Na2MgCl4 [Pbam], (100) surface, 13.7 Å film by DFT (PBEsol) -> average nearest-neighbor distance ⟨dNN⟩ 2.550 angstrom, film thickness t from the outermost nuclear positions 13.31 angstrom, shortest interatomic distance d_min 2.380 angstrom
AlBN2 [P3m1, no. 156], (11-20) slab, thickness t = 10.0 Å by DFT (r2SCAN) -> valence band maximum below the vacuum level 5.2 eV
YCoO3 [R-3c, no. 167], (11-20) slab, thickness t = 5.3 Å by DFT (PBEsol) -> average nearest-neighbor distance ⟨dNN⟩ 1.932 angstrom, film thickness t from the outermost nuclear positions 4.604 angstrom, shortest interatomic distance d_min 1.839 angstrom
La2SnS5 [Pbam, no. 55] by DFT (r2SCAN) (remark: doubtful) -> DOS within ~0.4 eV of EF 0.034 states/eV per atom